| crystal | case | method | remark | solution energy at the most stable site (per atom, from triplet O2 gas) [eV] |
|---|---|---|---|---|
| added oxygen atom in amorphous Ta$_{75}$Si$_{25}$ | in one cell, at the most stable site, with nearby atoms Ta 2.07, Ta 2.11, Ta 2.12, Ta 2.14, Ta 2.15 Å away, without zero-point energy | PBEsol on rescaled r2SCAN geometries | not checked against measurements; a learned potential made the glass | -3.97 |